Calculated properties

| Formula | Case | Theory | Remark | C_Q (e²qQ/h) of ⁶⁷Zn [MHz] |
|---|---|---|---|---|
| amorphous InGaZnO4 cooled from the melt at 270 K/ps | Zn atom (bonded to 4 O at 1.92 to 2.03 Å), non-defective cell, melt-quench realization 3 | LAK on r²SCAN geometries | such values missed their lab check; a learned potential made the glass | 20.9 |